Calculated properties

Task: estimate the r²SCAN on r²SCAN+rVV10 geometries result for one N2 molecule in porous low-k organosilicate glass (SiCOH) with two methyl groups per three Si atoms (simulated as Si<sub>27</sub>C<sub>18</sub>O<sub>45</sub>H<sub>54</sub>) (at one cell's lowest site, centred 2.84 Å from the nearest atom of the undisturbed glass, closest contact N to H 2.73 Å) (remark: not checked against measurements; the glass is a bond-switching model).
Answer: E<sub>sol</sub> (vs. free gas, < 0 if bound) -0.04 eV

Task: estimate the DFT-r2SCAN result for Sb_i in CDO (SiCOH), CH3/Si = 2/3 (charge -1, Fermi level at mid-gap, mean over cells' lowest sites) (remark: not checked against measurements; the glass is a bond-switching model).
Answer: solution energy referenced to bulk Sb 3.64 eV and solution energy relative to an isolated Sb atom 1.10 eV

Q: What does RPBE on rescaled r²SCAN geometries give for F trapped at a vacancy in Ag (Fm-3m) (F next to 12 Ag, including the vacancy's formation, F taken from HF with release of H2) (remark: not checked against measurements; it has a very soft mode at the vacancy, so its vibrations are rough)?
A: The solution energy with zero-point vibrational energy (ZPVE) evaluated at the r2SCAN level is 1.24 eV.

Q: What does PBEsol on r²SCAN geometries give for an added Cu atom in hydrogenated amorphous silicon carbide with 42% H (SiC:H) (charge 0, mean over cells' lowest sites) (remark: not checked against measurements; the glass is a bond-switching model)?
A: The solution energy referenced to bulk Cu is 1.77 eV and the solution energy relative to an isolated Cu atom is -2.31 eV.

Task: estimate the PBEsol on r²SCAN geometries result for a manganese atom occupying an aluminum lattice site in Al<sub>3</sub>Sc (scandium trialuminide) (#221) (remark: not checked against measurements).
Answer: E<sub>sol</sub>(Mn), μ_Mn = E<sub>bulk</sub>(Mn), μ_Al = E<sub>bulk</sub>(Al) 0.69 eV

Task: estimate the rev-vdW-DF2 on r²SCAN+rVV10 geometries result for one CO2 molecule in densified form of amorphous SiO<sub>2</sub> (at one cell's lowest site, centred 2.48 Å from the nearest atom of the undisturbed glass, closest contact C to O 2.58 Å) (remark: not checked against measurements; the glass is a bond-switching model).
Answer: E<sub>sol</sub> (vs. free gas, < 0 if bound) 0.14 eV

Q: What does RPBE on r²SCAN geometries give for a nickel atom occupying a tantalum lattice site in Ta<sub>4</sub>N<sub>3</sub> (#139) (an ordered alloy, the lowest of the inequivalent sites, rich limits set by the pure elements or spontaneous vacancies, ignoring other compounds) (remark: not checked against measurements)?
A: The Ni impurity formation energy in the Ta-rich limit, referenced to bulk Ni is 0.89 eV and the Ni impurity formation energy in the N-rich limit, referenced to bulk Ni is 0.81 eV.

Task: estimate the PBEsol on r²SCAN geometries result for an aluminum atom occupying a zirconium lattice site in ZrN (zirconium nitride) (#225) (rich limits set by the pure elements or spontaneous vacancies, ignoring other compounds) (remark: not checked against measurements).
Answer: Al impurity formation energy in the Zr-rich limit, referenced to bulk Al 2.02 eV and Al impurity formation energy in the N-rich limit, referenced to bulk Al -0.95 eV

Task: estimate the HSE06 on r²SCAN geometries result for interstitial Cu in amorphous Ga<sub>2</sub>O<sub>3</sub> (charge +1, Fermi level at mid-gap, mean over cells' lowest sites) (remark: not checked against measurements; a learned potential made the glass; the glass settled further in some cells).
Answer: solution energy relative to an isolated Cu atom -3.69 eV

Task: estimate the RPBE on r²SCAN geometries result for an interstitial silver atom in TiB<sub>2</sub> (titanium diboride) (#191) (remark: not checked against measurements; may not be converged with the cell's size; it pushes an atom of B off its site).
Answer: solution energy of Ag relative to bulk Ag 11.59 eV

Task: estimate the r²SCAN on r²SCAN+rVV10 geometries result for one H2O molecule in Sc<sub>2</sub>O<sub>3</sub> glass (at one cell's lowest site, centred 2.03 Å from the nearest atom of the undisturbed glass, closest contact H to O 1.34 Å) (remark: not checked against measurements; a learned potential made the glass; bonds of the glass change; for the intact gas, which may also react with the glass).
Answer: E<sub>sol</sub> (vs. free gas, < 0 if bound) 0.18 eV

Task: estimate the PBEsol on rescaled r²SCAN geometries result for an interstitial fluorine atom in IrO<sub>2</sub> (iridium oxide) (#136) (most stable site, F next to 2 Ir and 6 O, F taken from HF with release of H2) (remark: not checked against measurements).
Answer: dissolution energy neglecting zero-point vibrations 4.64 eV and solution energy with zero-point vibrational energy (ZPVE) evaluated at the r2SCAN level 4.60 eV

Q: What does DFT-r2SCAN give for an interstitial chlorine atom in Cu (copper) (#225) (most stable site, Cl next to 6 Cu, Cl taken from HCl with release of H2) (remark: not checked against measurements; the small cell strains the interstitial, raising its energy)?
A: The dissolution energy neglecting zero-point vibrations is 5.03 eV and the solution energy E<sub>sol</sub> including zero-point energy is 5.04 eV.

Task: estimate the DFT-r2SCAN result for interstitial Sn in amorphous Ta<sub>36</sub>Si<sub>14</sub>N<sub>50</sub> (relaxed from the largest voids, mean over sites) (remark: not checked against measurements; a learned potential made the glass; the glass settled further at some sites).
Answer: solution energy referenced to bulk Sn 1.90 eV

Task: estimate the r²SCAN+rVV10 result for one N2 molecule in Si<sub>3</sub>N<sub>4</sub> glass (at one cell's lowest site, centred 2.43 Å from the nearest atom of the undisturbed glass, closest contact N to Si 2.16 Å) (remark: not checked against measurements; a learned potential made the glass; for the intact gas, which may also react with the glass).
Answer: E<sub>sol</sub> (vs. free gas, < 0 if bound) 1.26 eV and vibrational zero-point contribution to the solution energy E<sub>sol</sub> 0.08 eV

Q: What does HSE06 on r²SCAN geometries give for an extra Al atom in amorphous SiO2 of low density (charge +2, Fermi level at mid-gap, mean over cells' lowest sites) (remark: not checked against measurements; the glass is a bond-switching model; charge or spin leaves the guest in some cells)?
A: The solution energy relative to an isolated Al atom is -0.93 eV.

Task: estimate the RPBE on r²SCAN geometries result for a substitutional cobalt dopant in Os (osmium) (#194) (remark: not checked against measurements).
Answer: solution energy of Co relative to bulk Co 0.46 eV

Task: estimate the r²SCAN+rVV10 result for one He atom in amorphous Zr2Al2O7 (at one cell's lowest site, centred 2.19 Å from the nearest atom of the undisturbed glass, closest contact He to O 2.30 Å) (remark: not checked against measurements; a learned potential made the glass).
Answer: E<sub>sol</sub> (vs. free gas, < 0 if bound) 0.50 eV and vibrational zero-point contribution to the solution energy E<sub>sol</sub> 0.07 eV

Task: estimate the optB86b-vdW on r²SCAN geometries result for a copper atom occupying a titanium lattice site in TiAl<sub>3</sub> (titanium trialuminide) (#139) (rich limits set by the pure elements or spontaneous vacancies, ignoring other compounds) (remark: not checked against measurements).
Answer: Cu impurity formation energy in the Ti-rich limit, referenced to bulk Cu 1.97 eV and Cu impurity formation energy in the Al-rich limit, referenced to bulk Cu 0.36 eV

Task: estimate the RPBE on r²SCAN geometries result for interstitial Al in W2C (P-31m) (remark: not checked against measurements).
Answer: solution energy of Al relative to bulk Al 4.67 eV

Q: What does PBEsol on r²SCAN geometries give for a magnesium atom occupying a silicon lattice site in TiSi<sub>2</sub> (titanium disilicide) (#70) (remark: not checked against measurements)?
A: The E<sub>sol</sub>(Mg), μ_Mg = E<sub>bulk</sub>(Mg), μ_Si = E<sub>bulk</sub>(Si) is 1.90 eV.

Q: What does DFT-r2SCAN give for a cobalt atom occupying a titanium lattice site in TiC (titanium carbide) (#225) (rich limits set by the pure elements or spontaneous vacancies, ignoring other compounds) (remark: not checked against measurements)?
A: The Co impurity formation energy in the Ti-rich limit, referenced to bulk Co is 3.24 eV and the Co impurity formation energy in the C-rich limit, referenced to bulk Co is 2.44 eV.

Q: What does DFT-r2SCAN give for an extra La atom in FSG dielectric (SiOF) (7% F) (charge +1, Fermi level at mid-gap, mean over cells' lowest sites) (remark: not checked against measurements; the glass is a bond-switching model)?
A: The solution energy referenced to bulk La is -1.52 eV and the solution energy relative to an isolated La atom is -5.45 eV.

Q: What does PBEsol on rescaled r²SCAN geometries give for O at a vacancy trap on the Ni sublattice of NiAl (nickel monoaluminide) (#221) (O next to 4 Al and 1 Ni, including the vacancy's formation, O taken from H2O with release of H2, removed Ni referred to the pure element) (remark: not checked against measurements)?
A: The dissolution energy neglecting zero-point vibrations is 1.69 eV and the solution energy with zero-point vibrational energy (ZPVE) evaluated at the r2SCAN level is 1.45 eV.